Computed values

rev-vdW-DF2 predicts that tetragonal FeTe [P4/nmm] has a density of states within about 0.2 eV of the Fermi level of 0.723 states/eV per atom, a mean Fermi velocity of 2.890 10⁵ m/s, a spin polarisation near the Fermi level of 15.50 % and a largest spin moment on one atom of 1.981 μB. Experiment gives it an ordered moment of 2.3 μB (for Fe, approximate).